Computed values

We ran r2SCAN+rVV10 on Rb2AgU3Se8 (Cm) and found that its site-resolved magnetic moment (Ag) is -0.03 μB.
When cohenite (Fe3C) is calculated with r²SCAN, the site-resolved magnetic moment (C) is -0.17 μB.
When SrCoPH (P4/nmm) is calculated with r²SCAN, the site-resolved magnetic moment (Co) is 0.57 μB.
When Yb2Co3O8 (C2) is calculated with r2SCAN+U, the site-resolved magnetic moment (Yb) is 0.93 μB.
We ran r2SCAN+U+rVV10 on RbMnSn2Cl8 (P-1) and found that its site-resolved magnetic moment (Mn) is 3.78 μB.
We ran r²SCAN on Eu3GdO4Cl4 (Pmm2) and found that its site-resolved magnetic moment (Gd) is 6.85 μB.
When PdRhIrO6 (P-31c) is calculated with r²SCAN, the site-resolved magnetic moment (Pd) is -0.24 μB, the site-resolved magnetic moment (Rh) is 0.35 μB, the site-resolved magnetic moment (Ir) is 0.62 μB and the site-resolved magnetic moment (O) is 0.15 μB.
We ran r2SCAN+U on Tl2PuCl6 (C2/m) and found that its site-resolved magnetic moment (Pu) is 3.86 μB.
We ran r2SCAN+U on Tl3NpI8 (C222) and found that its site-resolved magnetic moment (Np) is 3.20 μB.
When Ti4CoNi (F-43m) is calculated with r²SCAN, the site-resolved magnetic moment (Co) is -0.12 μB and the site-resolved magnetic moment (Ni) is 0.11 μB.
When MnPdSi (Pnma) is calculated with r²SCAN, the site-resolved magnetic moment (Mn) is 3.54 μB and the site-resolved magnetic moment (Si) is -0.15 μB.
When CsLiIrF6 (P312) is calculated with r²SCAN, the site-resolved magnetic moment (Ir) is 0.51 μB.
We ran r²SCAN on FeNiPt3 (C2/c) and found that its site-resolved magnetic moment (Fe) is 3.41 μB and its site-resolved magnetic moment (Ni) is 0.95 μB.
When Zr2CrB6 (P6/mmm) is calculated with r²SCAN, the site-resolved magnetic moment (Cr) is 2.36 μB.
When cubic antiperovskite Ba3SnN is calculated with r2SCAN+rVV10, the site-resolved magnetic moment (Sn) is 0.24 μB and the site-resolved magnetic moment (N) is 0.33 μB.
When Ta4FeC2 (Cmcm) is calculated with r²SCAN, the site-resolved magnetic moment (Fe) is 1.67 μB.
We ran r2SCAN+rVV10 on Rb2Pa2USe6 (C2/m) and found that its site-resolved magnetic moment (Pa) is 1.23 μB and its site-resolved magnetic moment (U) is 2.63 μB.
When ZnCrPuO6 (P-31c) is calculated with r2SCAN+U, the site-resolved magnetic moment (Cr) is 2.24 μB, the site-resolved magnetic moment (Pu) is 1.67 μB and the site-resolved magnetic moment (O) is -0.12 μB.
When NiGa2CrO6 (C2/c) is calculated with r2SCAN+U, the site-resolved magnetic moment (Ni) is 1.65 μB and the site-resolved magnetic moment (Cr) is 1.86 μB.
We ran r²SCAN on Ce3MgAlS7 (P63) and found that its site-resolved magnetic moment (Ce) is 0.99 μB.
We ran r2SCAN+U on Co3OF5 (P-1) and found that its site-resolved magnetic moment (O) is 0.34 μB.
When Ti2TaCo3 (Imma) is calculated with r²SCAN, the site-resolved magnetic moment (Ta) is 0.13 μB.
We ran r2SCAN+rVV10 on BiTiS3 (Pnma) and found that its site-resolved magnetic moment (Ti) is 0.70 μB.
We ran r2SCAN+rVV10 on MnTiSe4 (P2/m) and found that its site-resolved magnetic moment (Mn) is 3.24 μB and its site-resolved magnetic moment (Ti) is 0.09 μB.